{"formula": "tetragonal CFe2LaZn2", "sg": "P4/mmm", "case": "keeping the LaRu2Zn2C lattice", "xc": "GGA-PBEsol", "C13 [GPa]": 58.39, "C33 [GPa]": 161.8, "C44 [GPa]": 68.32, "maximum site-projected spin moment [μ_B]": 1.862, "Poisson's ratio (Voigt–Reuss–Hill average)": 0.267, "longitudinal sound velocity vl (polycrystalline) [km/s]": 4.474}